When Ni$_{5}$SnSb in #123 (with the lattice vectors of Pt$_{5}$SnSb) is calculated with PBEsol, the resistivity at 300 K is 36.7 μΩ cm.
When YCuSi in P-62m is calculated with PBEsol (remark: doubtful), the resistivity at 300 K is 46.7 μΩ cm.